Computed values

Crystal; Symmetry; Theory; Occupation n_6s per Pb atom; Pb 6s-band center vs. VBM (occupied states) [eV]; Occupation n_6p per Pb atom; Occupation n_6p per At atom; At 6p-band center vs. VBM (occupied states) [eV]; Occupation n_4p per Br atom
AtBr₇Pb₄; P3m1; r²SCAN+rVV10; 2.0; -6.79; 1.4; 5.2; -1.01; 5.4